First-principles data

crystal	system	method	remark	net atomic charge of O from Bader analysis of the ground state [e]	number of electrons gained by the core-ionized atom in bands within ~1 eV of EF
stack of HfO2 (monoclinic, (010) orientation) between TiN(001) electrodes with its oxygen content raised by 7.5 atoms/nm²	O atom (bonded to 1 Ti at 1.78 Å and 1 Hf at 1.96 Å with an angle of 127°; 1.6 Å into the monoclinic HfO2(010) from the electrode's outer plane) in a stack	r²SCAN	one small model of the interface	-1.16	-0.01